We ran r2SCAN+rVV10 on the reaction Ta-N + NH3 → Ta-NH2 + H-N of one molecule with one Ta-N bond in Ta$_3$N$_5$ (amorphous) (pre-reaction complex at one 1.97 Å bond chosen for its low TS energy, attacked Ta coordinated by 5 N, leaving N by 3 Ta at 100° and 135° to that bond) (remark: a learned potential made the glass; other bonds change too) and found that its q$_{Bader}$(attacked Ta) is 2.56 e, its partial charge (Bader) on the leaving N is -1.52 e, its net atomic charge of the molecule's N from Bader analysis is -1.30 e and its Bader charge on the transferred H atom is 0.45 e.

We ran r2SCAN+rVV10 on the reaction Ta-O + CH3OH → Ta-OCH3 + H-O of one molecule with one Ta-O bond in Ta$_2$O$_5$ (amorphous) (at one 1.97 Å bond picked for a low transition state and for a low product, with the attacked Ta bonded to 6 O, and the leaving O to 2 Ta at an angle of 171° to the bond, with the molecule beside it, before it reacts) (remark: a learned potential made the glass; other bonds change too) and found that its q$_{Bader}$(attacked Ta) is 2.96 e, its partial charge (Bader) on the leaving O is -1.17 e, its net atomic charge of the molecule's O from Bader analysis is -1.22 e and its Bader charge on the transferred H atom is 0.65 e.